Calculated properties

r2SCAN+U predicts that Mg3Pd5Ti3O19 (P-1) has a ΔHf of -1.9 eV atom⁻¹.

r2SCAN predicts that the (110) surface plane of Co20Al3B6 (Fm-3m) has a surface energy of 2.5 J/m².